DFT results

compound, symmetry, functional, result
SnCuYTeSe₂, "Cmcm, #63", HSE06, "calculated smallest direct band-gap energy E_g,dir 1.49 eV; calculated E_g (with SOC) 0.81 eV; calculated minimum vertical band gap in the presence of SOC 1.41 eV"
intermetallic YMg₂AgAu₄, "R-3m, #166", r2SCAN, Bader partial charge averaged over Y sites 1.84 e; Bader partial charge averaged over Mg sites 1.60 e; Bader partial charge averaged over Ag sites 0.02 e; Bader partial charge averaged over Au sites -1.27 e
Na2Pb2US6, C2/m, r2SCAN+rVV10, energy offset between the first and second valence bands 0.47 eV
intermetallic Nb₆PtAu, "Pm-3, #200", r2SCAN, 4d orbital population per Nb atom (occupied states) 4.3; centre of gravity of the occupied Nb 4d states with respect to the Fermi energy -2.22 eV; 5d orbital population per Pt atom (occupied states) 8.7; centre of gravity of the occupied Pt 5d states with respect to the Fermi energy -4.40 eV; 5d orbital population per Au atom (occupied states) 9.4; centre of gravity of the occupied Au 5d states with respect to the Fermi energy -5.76 eV
Rb4Au2SbP, Amm2, r2SCAN+rVV10, m_h* (∥ c) 1.6 m_e; b-axis hole effective mass 1.7 m_e; m_h* along a 2.6 m_e
intermetallic ScPd₈Sn₂, "Immm, #71", r2SCAN, E_form -0.61 eV atom⁻¹
Nb4SnB2As, P-6m2, r2SCAN, compression modulus 176 GPa
hafnium zirconium tantalum nitride (Hf₃Zr₂TaN₆), "C2/m, #12", r2SCAN, D(E_F) 0.33 per eV per atom